Calculated properties

Formula	Symmetry	Method	Mean interatomic distance between magnesium and its 10 nearest neighbouring atoms [Å]	Mean interatomic distance between cadmium and its 10 nearest neighbouring atoms [Å]
Ba$_{3}$MgCd$_{3}$Au$_{4}$	#8	DFT-r2SCAN	3.197	3.244